DFT results

| Crystal | Symmetry | Theory | Field gradient Vzz (Te) [×10²¹ V/m²] | Field gradient's asymmetry (Te) |
|---|---|---|---|---|
| ordered FeTe0.25Se0.75 | Amm2, no. 38 | r2SCAN+rVV10 | 2.66 | 0.49 |